Calculated properties

1. SnGeSi14 [#115]: rSCAN mh* (harmonic average over directions) 0.211 m₀
2. SnZr2NbO8 [#115]: LAK calculated energy gap 0.00 eV